At the r²SCAN+rVV10 level, the hydroxylated β-Ga2O3(010) surface (5.8 terminal OH nm⁻², 5.8 bridging OH nm⁻²) after substitution of Br for 5.8 OH nm⁻² (periodic surface cell, 1.37 nm² in area) shows a number of cleaved back bonds in the supercell of 0.0. At the r²SCAN level, an O atom (bonded to 2 In and 2 Zn; 3.66 Å from the defect) at an O vacancy holding one H (charge -1; as H on metal; the missing O was bonded to 2 In and 1 Zn; nearest metals In at 1.4 Å, In at 2.4 Å, Zn at 2.6 Å, Ga at 3.1 Å and In at 3.7 Å) in InGaZnO4 in a low-density amorphous state at 4.75 g/cm³ (remark: not checked against measurements; a learned potential made the glass; metals trap two of the electrons, and in HSE06 such forms are almost never as stable as charge +1; without the cell's charged background, about 0.2 eV higher per unit of positive charge; with the core hole its sign may differ) shows an O 1s binding energy shift in the initial-state approximation, relative to the O mean in the pristine film of 0.30 eV and an O 1s BE shift (initial state only, same atom, defective minus pristine) of -0.21 eV. According to HSE06-D3(BJ)//r²SCAN+rVV10 with a ωB97M-V cluster correction, the etch step (*N)2SiF2 + HCOOH(g) → (*N)SiF2(OCHO) + *NH (HCOOH breaking the Si-N back bond; once the site has reacted with 1 HF; the site also has a dative bond to *NH2) on β-Si3N4(0001) with 6.0 × 10¹⁴ NH2/cm² and 6.0 × 10¹⁴ NH/cm² (simulation box with 1.50 nm² in-plane area) (remark: not checked against measurements) has an E_ads of the reactant (negative if bound) of -0.79 eV. At the TASK on r²SCAN geometries level, GaAs (F-43m) with Si replacing 3.7% of the As atoms (8.1×10²⁰ cm⁻³) (non-SOC calculation, ordered array of neutral impurities, host at its undoped r2SCAN lattice constants) (remark: the same calculation in HSE06 missed its lab check) shows a rigid-band blue shift of the absorption edge of the undoped host at the same hole density of 0.465 eV, an optical hole mass with EF shifted rigidly in the undoped host bands to give the same hole count of 0.404 m0 and an unscreened Drude plasma frequency of the pure host with equivalent rigid-band hole doping of 1.67 eV. At the PBEsol ΔSCF on r²SCAN+rVV10 geometries level, a C atom (bonded to H and 2 C, and to Ir of the surface; C-C 1.42 to 1.49 Å, C-surface Ir 2.23 Å) of intact adsorbed pyrrole on p(2×2)-O/Ir(111) (0.25 ML, fcc hollow) (adsorbed at an areal density of 0.98/nm²) (remark: not checked against measurements; a bond of the surface opens) shows a core-level C 1s binding-energy shift (relative to C bonded to H and 2 C in gaseous pyrrole, after adding the adsorbate-free surface's work function) of 0.11 eV. At the r²SCAN with HSE06 band edges level, a chlorine interstitial defect (Cl_i) in cassiterite (tin dioxide) (atoms exchanged with reservoirs of the pure elements) (remark: a lower state may be missing; not checked against measurements) shows a formation energy with the Fermi level at midgap of 4.78 eV and a stable charge state q at midgap EF of 1 e. According to HSE06 on r²SCAN geometries, an O atom (bonded to 3 In; 3.90 Å from the defect) at an O vacancy holding one H (charge +1; as H on metal; the missing O was bonded to 3 In; nearest metals In at 2.0 Å, In at 2.3 Å, In at 2.4 Å, In at 3.1 Å and In at 3.6 Å) in amorphous In-Ga-Zn oxide (In:Ga:Zn = 10:1:1) (remark: such values missed their lab check; a learned potential made the glass) has a ¹⁷O quadrupole coupling constant (C_Q) of 5.59 MHz. According to B2GP-PLYP-D3(BJ)//ωB97X-D3(BJ), the gas-phase reaction e + POI2 → PI2 + O⁺ + 2e (remark: not checked against measurements) has a 0 K thermochemical threshold energy of 18.47 eV. According to PBEsol, the band of the twist of NH2 bonded to Hf and Si (one mode per cell) at the reacting site after the step N-H* + HfCl4 → N-HfCl3* + HCl on Si(100)-(2×1), with one NH2 and one H on each dimer, and every NH2 on the same side of the row (1.2 nm² cell) (remark: the product may have lower forms) has an ω_harm of 949 cm^-1. According to CCSD(T)//ωB97X-D3(BJ), the gas-phase dissociative ionization e⁻ + ScCl2(OEt) → ScCl2 + OEt⁺ (rearranged) + 2 e⁻ (remark: not checked against measurements) has a 0 K thermochemical threshold energy of 11.84 eV. According to r²SCAN+rVV10, the reaction BuSH → SBu* + H* (by S-H scission; BuSH = butanethiol) on H-covered Co(0001) (1 ML, fcc sites) (0.84 nm² of surface per supercell) has a S–H separation at the saddle point for the bond that breaks of 1.86 Å, a TS imaginary frequency (lower bound) of 457 cm^-1 and a ΔE_ZPE of the transition state with respect to the isolated reactants of -0.05 eV. According to ωB97M-V//ωB97X-D3(BJ), S⁻ formation from gas-phase AsS by electron attachment with loss of atomic As (remark: not checked against measurements) has a 0 K thermochemical threshold energy of 1.85 eV. According to PBEsol ΔSCF on r²SCAN+rVV10 geometries, a surface Hf atom (bonded to 7 O; 1.6 Å below the adsorbate-free surface's top heavy atom) beside intact adsorbed acetone on (-111)-oriented monoclinic HfO2 after surface hydroxylation (2.3 × 10¹⁴ terminal and 2.3 × 10¹⁴ bridging OH groups/cm²) (adsorbed at an areal density of 0.76/nm²) (remark: its lab check passed, but had no case like this; a bond of the surface opens; less sure for a transition metal in a compound) has a Hf 4f7/2 chemical shift referenced to the substrate's own Hf 4f7/2 line of 0.27 eV. At the transition-state theory with Eckart tunneling on ωB97M-V//ωB97X-D3(BJ) level, the gas-phase addition RuO4 + H2O → RuO3(OH)2 (remark: not checked against measurements; may be far slower at low pressure) shows a common logarithm of the limiting high-pressure reaction probability per collision at 100 °C of -22.1, a common logarithm of the limiting high-pressure reaction probability per collision at 200 °C of -18.2, a common logarithm of the limiting high-pressure reaction probability per collision at 300 °C of -15.7 and a common logarithm of the limiting high-pressure reaction probability per collision at 400 °C of -13.8. According to rev-vdW-DF2, HCHO adsorbed on the Al/Sc termination of Al3Sc(111) (remark: this method missed its lab check on binding energies) has a harmonic-oscillator adsorption free energy at 10 Pa, 200 °C of -0.89 eV, a harmonic-oscillator adsorption free energy at 10 Pa, 300 °C of -0.63 eV and a harmonic-oscillator adsorption free energy at 10 Pa, 400 °C of -0.37 eV. According to LAK ΔSCF on r²SCAN geometries, an O atom (bonded to 1 Si at 1.67 Å and 2 Hf at 2.11 to 2.28 Å; bonded to the added Si; 2.0 Å into the monoclinic HfO2(010) from the electrode's outer plane) at Si on Ti's site (0.4 Å outside the electrode's outer plane) in a stack of monoclinic HfO2(010) sandwiched between TiN(001) electrodes with an excess of 3.7 O atoms/nm² (remark: atoms' shifts narrowly missed their lab check; one small model of the interface) has a change in the same atom's O 1s binding energy on introducing the defect of 1.12 eV.